Task: estimate the r²SCAN with HSE06 band edges result for N on O's site in Li2O (Fm-3m).
Answer: ε(+1/0) − Ev 1.21 eV, Ec − ε(+1/0) 5.44 eV, ε(0/−1) − Ev 3.10 eV and Ec − ε(0/−1) 3.56 eV

Task: estimate the r²SCAN with HSE06 band edges result for an oxygen atom occupying a nitrogen lattice site (O(N)) in orthorhombic InGa2N3 (Cmc21, orthorhombic) (Wyckoff 4a, (x, y, z) = (0, 0.19, 0.59), μi fixed by the compound's decomposition products).
Answer: E_f(q = +1, EF = E_VBM) -1.38 eV and E_f(q = 0, EF = E_VBM) 0.77 eV